Simulation summary

Q: What does rev-vdW-DF2 give for Ni(cyclo[CCHCHCHCH])(NO) on Ni(111) (remark: a ligand is bound by another atom than usual)?
A: The N-O bond length within the adsorbate is 1.30 Å.